| Formula | Space group | Case | Theory | Remark | Result |
|---|---|---|---|---|---|
| Pd2CuSn | P4/mmm | As substituting for Sn, 1 in 8 | HSE06 | - | density of states within about 0.4 eV of the Fermi energy 0.400 states/eV per atom |
| Ni₆Ga₈Al | No. 148 | - | PBEsol | - | density of states within about 0.4 eV of the Fermi energy 0.280 states/eV per atom |
| Si2SSe3 | Cm | I substituting for Se (site 1 of 3), 1 in 24 | LDA | doubtful: it relaxed to a cell whose proportions differ from the given one's by over 8% | total spin magnetic moment of the cell 0.750 μB; highest spin moment of any atom 0.157 μB |
| IrO₃ | No. 167 | - | r2SCAN+D3(BJ)-ATM | - | atomic volume 11 Å³/atom |
| CrPd4 | I4/m | (001) surface, 7.7 Å film | PBEsol | not the ground state | work function 4.9 eV |
| MnFe₃(1 0 0) surface | No. 139 | slab thickness = 3.4 Å | MEAM (force field) | - | surface energy 2.1 J m⁻² |
| Y₄ZnGa₃(1 0 0) surface | No. 44 | slab thickness = 9.9 Å | r2SCAN+rVV10 | - | surface energy 1.4 J m⁻² |
| Ag₂S(0 0 1) surface | No. 19 | slab thickness = 3.5 Å | HSE06 | doubtful: it includes the strain energy of another functional's geometry | surface energy 0.3 J m⁻² |